adsorbed Fe monomer at a type-B step (triangular microfacet) on Au(111)
functional: transition-state theory on r²SCAN+rVV10
remark: this method missed its lab check on barriers
per-path rate constant for hopping along the foot of the step at 25 °C: 310000 s⁻¹
per-path rate constant for hopping along the foot of the step at 100 °C: 7.9e+06 s⁻¹
per-path rate constant for hopping along the foot of the step at 250 °C: 3.2e+08 s⁻¹
per-path rate constant for hopping along the foot of the step at 400 °C: 2.5e+09 s⁻¹

Nb monomer at an A step (square microfacet) on Ru(0001)
functional: transition-state theory on r²SCAN+rVV10 with PBEsol's prefactor
remark: this method missed its lab check on barriers; the slab's magnetism may be an artefact
per-path rate constant for hopping along the foot of the step at 25 °C: 0.0048 s⁻¹
per-path rate constant for hopping along the foot of the step at 100 °C: 4.8 s⁻¹
per-path rate constant for hopping along the foot of the step at 250 °C: 13000 s⁻¹
per-path rate constant for hopping along the foot of the step at 400 °C: 1e+06 s⁻¹